Nb$_3$Ru$_5$Cu$_4$ in Pmmm, orthorhombic by HSE06 -> mean density of states in a window of roughly ±0.4 eV centred on E$_F$ 0.494 states/eV per atom
Cr$_4$AgCdSe$_8$ in F$\bar{4}$3m, cubic by LDA -> mean density of states in a window of roughly ±0.4 eV centred on E$_F$ 0.335 states/eV per atom, spin polarization ratio near the Fermi energy 74.83 %, maximum site-projected spin moment 2.751 μB